Computed values

Zr2Cu2Si2AsP (P4mm), point defect Mn_Cu, 1 in 8 by PBEsol+DMFT -> largest lasting moment of a d shell in the paramagnet 2.770 μB, largest instantaneous moment of a d shell 3.055 μB
In3PAs2 (100) surface (Imm2), 6.4 Å film by r²SCAN -> ionization energy 5.22 eV
body-centered tetragonal In by rev-vdW-DF2 -> density of states within about 0.4 eV of the Fermi level 0.411 states/eV per atom
MoWSi6C8 (Amm2) by r²SCAN -> density 5.041 g/cm³, mean distance to the nearest neighbour 1.917 Å, lattice constant a 6.338 Å, lattice constant b 6.337 Å, lattice constant c 8.929 Å, mean distance from W to its 4 nearest neighbours 2.023 Å
Ca2AsI (11-20) surface (R-3m), 8.7 Å film by r²SCAN -> electron affinity 2.20 eV
RbO2F2 (100) surface (C2/m), 10.0 Å film by r²SCAN -> density of states within about 0.2 eV of the Fermi level 0.560 states/eV per atom
LaNiSi2, slab cut parallel to the (11-20) plane, about 8 Å thick (on the ordered crystal's own axes), with Nd for the outermost La by GGA-PBEsol -> calculated band gap 0.00 eV
Mg2FeCo3 (R-3m), point defect Va_Fe^0, 24-atom cell by PBEsol+SOC -> density of states within about 0.4 eV of the Fermi level 1.077 states/eV per atom, net spin moment of the cell 23.46 μB, largest spin moment on one atom 2.446 μB, largest orbital moment on one atom, in size 0.090 μB
SrRhBi (010) surface (P21/m), 6.8 Å film by PET-OMat-S (machine-learned potential) -> surface energy 0.74 J/m2
Nb6Mn5Ru (001) surface (Immm), 6.5 Å film by HSE06 -> density of states within about 0.2 eV of the Fermi level 0.608 states/eV per atom, spin polarisation near the Fermi level -19.52 %, largest spin moment on one atom 3.622 μB
Ba2CuO4 (I4/mmm), neutral H interstitial, 35-atom cell, from the pure elements by optPBE-vdW (remark: doubtful: it includes the strain energy of another functional's geometry) -> defect formation energy -1.12 eV
Sr3Ag8In3 (C2/m), point defect Va_Ag^0 (6-fold site), 28-atom cell by HSE03 -> density of states within about 0.4 eV of the Fermi level 0.418 states/eV per atom
Hf5Si4 (P63/mcm) by r2SCAN+SOC -> energy of formation -0.76 eV/atom
GaAl3As4 (I-42m), point defect Va_Al^0 (site 2 of 2), 32-atom cell by WC (remark: doubtful) -> calculated widest gap near the Fermi level 1.150 eV; vs measured: undoped Ga0.25Al0.75As (alloy, F-43m): band gap 2.0 eV (300 K, indirect, Schottky barrier photoresponse)
PdAuAl4 (P4/mmm), (101) surface, 3.4 Å film by GGA-PBEsol (remark: doubtful) -> density of states within about 0.2 eV of the Fermi level 0.413 states/eV per atom
Ti2NbCN2 (100) surface (I4mm), 9.1 Å film by HSE06 -> work function 3.17 eV